Calculated properties

Compound; Symmetry; System; Method; Remark; Result
amorphous In-Ga-Zn oxide (In:Ga:Zn = 2:1:3); -; "Ga atom (bonded to 4 O; 3.44 Å from the defect) at an O vacancy (charge +2; the missing O was bonded to 2 In and 1 Zn; nearest metals Zn at 2.4 Å, Zn at 2.6 Å, In at 2.7 Å, In at 3.0 Å and In at 3.1 Å)"; LAK on r2SCAN geometries; "such values missed their lab check; a learned potential made the glass"; quadrupole coupling C_Q of ⁷¹Ga 20.6 MHz
reaction Rh(acac)(cod)* → Rh(cyclo[CCH2CH2CHCHCH2CH2CH])(acac)* + H* on Rh(211) precovered with 5.6 Al per nm²; -; 1.78 nm² cell, acac: acetylacetonate, cod: 1,5-cyclooctadiene; harmonic transition-state theory on optB88-vdW//rev-vdW-DF2; "the same calculation in rev-vdW-DF2 missed its lab check on clean surfaces' barriers; it may split as it lands; may be too fast, as any rise to the separated fragments isn't counted"; "log10 of the forward rate constant in s⁻¹ (200 °C) 7.7; log10 of the forward rate constant in s⁻¹ (300 °C) 8.9; log10 of the forward rate constant in s⁻¹ (400 °C) 9.8"
interstitial O atom close to the interface of a-Al2O3 with bixbyite-type In2O3(001); -; 0.0 Å into the amorphous Al2O3 from interface 2, bonded to 1 Al + 1 In + 1 O at charge +2, bonded to 4 In at charge -2, Fermi level at the VBM of bixbyite In2O3, against O2 molecules; HSE06; "one site in one model; the defect moves or rebonds away from this site; its depth differs with its charge; not checked against measurements"; "formation energy (charge -1) 4.40 eV; formation energy (charge -2) 6.56 eV"
iridium (100) surface, bare before adsorption, with 13.6 × 10¹⁴ Br atoms/cm² adsorbed; -; reaction Br(g) → Br(surface), 1.18 nm² surface cell; r2SCAN+rVV10; "this method missed its lab check; a rebuilt layer, which a real surface needn't reach"; mean reaction energy (from zero up to this coverage) -2.52 eV
single Re atom on free-standing ML 1T-ZrS2 with a top-bottom S vacancy pair at the shortest possible separation; -; at the saddle point for penetration through the sheet; r2SCAN+rVV10; the spin state depends on the k-mesh; "Hirshfeld moment of Re 0.75 μB; net spin moment 1 μB"
hexagonal boron nitride; -; Si_{B}-H_{i} pair, at the measured lattice, charge +1, spin 1/2, about Cs symmetry, nucleus: N with 1 H at 1.03 Å, 2 B at 1.52 Å and 1 Si at 1.80 Å, 1.8 Å from the atom with the most spin; r2SCAN on HSE06 geometries; this charge is never the stable one; "quadrupole coupling eQVzz/h of ¹⁴N 1.88 MHz; net spin on the atom (in its Voronoi cell) 0.060 electrons"
hydroxylated anatase TiO2(001) (4.7 terminal OH nm⁻²); -; "reaction O-Ti(OEt)3* + H2O → O-Ti(OH)(OEt)2* + EtOH (co-reactant's ligand exchange; following O-H* + Ti(OEt)4 → O-Ti(OEt)3* + EtOH; the grafted Ti is bonded to one O and one OH of the surface), 1.28 nm² surface cell"; transition-state theory on RPBE//r2SCAN+rVV10; r2SCAN+rVV10 missed its lab check on barriers; "log10 of the rate of crossing the barrier in s⁻¹ (from the gas at 1 Torr, per free site, 100 °C) -7.2; log10 of the rate of crossing the barrier in s⁻¹ (from the gas at 1 Torr, per free site, 200 °C) -5.4; log10 of the rate of crossing the barrier in s⁻¹ (from the gas at 1 Torr, per free site, 300 °C) -4.1; log10 of the rate of crossing the barrier in s⁻¹ (from the gas at 1 Torr, per free site, 400 °C) -3.3"
gaseous YCl2(NEt2); -; name: dichloro(diethylamido)yttrium; ωB97M-V//ωB97X-D3(BJ); -; "change in the cation's energy on relaxing from the neutral's geometry -0.49 eV; change in the anion's energy on relaxing from the neutral's geometry (the anion is rearranged) -0.80 eV"
rhombohedral LaAlO3; R-3c; Fe on Al's site, in its lowest form at each charge; HSE06; "rough, as the host's stress is far from linear; the supercell may bias an open shell's anisotropy; not checked against measurements"; "lowest principal value of the elastic dipole (positive if it expands the crystal) (charge 0) 7.4 eV; middle principal value of the elastic dipole (positive if it expands the crystal) (charge 0) 8.9 eV; highest principal value of the elastic dipole (positive if it expands the crystal) (charge 0) 8.9 eV"
adsorbate-free InP(110); -; "etch step *PH + HCl(g) → Cl (on 1 In) + *PH-H (HCl splitting its H-Cl bond; once the site has reacted with 1 HCl), 1.47 nm² surface cell"; transition-state theory on rev-vdW-DF2//r2SCAN+rVV10; "not checked against measurements; a barrierless path may exist"; "log10 of the rate of crossing the barrier in s⁻¹ (from the gas at 1 Torr, per free site, 250 °C) 3.5; log10 of the rate of crossing the barrier in s⁻¹ (from the gas at 1 Torr, per free site, 600 °C) 3.4; log10 of the rate constant of crossing the barrier in s⁻¹ (from the adsorbed state, 25 °C) 0.3; log10 of the rate constant of crossing the barrier in s⁻¹ (from the adsorbed state, 250 °C) 5.8; log10 of the rate constant of crossing the barrier in s⁻¹ (from the adsorbed state, 600 °C) 8.8"
clean Ge(001)-2×1; -; "reaction InCl3(g) → InCl2* + Cl* (dissociative adsorption; the two halves go to neighbouring atoms of two dimers in one row) at whichever two nearby dimer atoms give the lowest path (bare Ge and bare Ge), 2.56 nm² cell"; r2SCAN+rVV10; not checked against measurements; adsorption energy before reaction (negative if bound) -2.75 eV
Si-O bond scission in Si(CH3)(OH)2-OSi(OH)3 (low-k OSG cluster model) by aqueous HF in the presence of H3PO4; -; explicit solvation by 3 extra waters, 1 molar etchant in preassociated form, associative channel; r2SCAN-D4/SMD//B3LYP-D4; this method missed its lab check; "Gibbs energy of the reactant complex relative to the separated reactants (25 °C) 1.5 kJ/mol; Gibbs energy of the first transition state relative to the separated reactants (Si-F forms and H transfer, 25 °C) 53.0 kJ/mol; Gibbs energy of the intermediate relative to the separated reactants (adduct, 25 °C) 41.8 kJ/mol; Gibbs energy of the product complex relative to the separated reactants (25 °C) 4.7 kJ/mol"